Task: estimate the PBEsol result for Cu (fcc) sigma-3 (111)[1-10] symmetric tilt grain boundary containing Ti (1 solute atom per 0.66 nm²) (remark: the same calculation in r2SCAN missed its lab check).
Answer: segregation energy from a substitutional site in bulk Cu (negative if bound) (most stable site) 0.02 eV